crystal	symmetry	functional	result
Ba3HfRe2O9	#164	r²SCAN	largest atomic moment 1.22 μB; magnetisation 0.00 T
CuZnO2	Pmma	r²SCAN	volume 9.7 Å³ per atom